Calculated properties

crystal & space group & system & theory & remark & result \\
\hline
zincblende GaAs & F-43m, #216 & vacancy-tin pair (Vac$_{As}$–Sn$_{Ga}$), in its lowest form at each charge & DD-r2SCAN & - & lowest principal value of the force dipole tensor at defect charge q = 0 (positive when it dilates the crystal) -11.6 eV; second-largest principal component of the elastic dipole tensor for charge state 0 (positive if the defect expands the lattice) -2.7 eV; largest eigenvalue of the defect force-dipole tensor at charge 0 (positive when the defect expands the lattice) 3.8 eV \\
vacancy-compensated Zn-doped Pca2₁ ZrO$_{2}$, Zn on 3.12% of cation sites and vacancies on 1.56% of O sites & - & clamped to the polar phase's (001) plane at -2% biaxial strain, in its own lowest orientation, one quasi-random Zr31ZnO63 cell & r2SCAN+rVV10 & - & Q$_{Bader}$(Zn), mean 1.36 e; Q$_{Bader}$(Zr), mean 2.69 e; Q$_{Bader}$(O), mean -1.34 e \\
rutile SnO2 & P42/mnm & N on O's site next to N on O's site, charge +2, spin 1, about C1 symmetry, nucleus: Sn with 5 O at 2.01 to 2.08 Å and 1 N at 2.24 Å, 2.93 Å from the atom with the most spin & PBEsol on HSE06 geometries & - & Voronoi spin population of the atom 0.048 electrons \\
antipolar Pbca-Hf$_{0.75}$Zr$_{0.25}$O$_{2}$ with 6.25% O-site vacancies that are not charge-compensated & - & stress-free, one quasi-random Hf24Zr8O60 cell & HSE06 on r2SCAN+rVV10 geometries & not checked against measurements & ΔE vs. Pca2_1 -13.9 meV per formula unit \\